{"formula": "BaSrTi2O6", "sg": "P4/mmm", "case": "+1.5% biaxial strain in the (100) plane, other dimensions held", "xc": "DFT-PBEsol", "mean nearest-neighbour distance [Å]": 2.139, "minimum first-shell distance around O [Å]": 1.954, "distance from O to its farthest first-shell neighbor [Å]": 2.039}
{"formula": "Sn3Ge7C2", "sg": "Cm, #8", "xc": "rSCAN", "remark": "doubtful", "density of states within about 0.4 eV of the Fermi energy [states/eV per atom]": 0.122}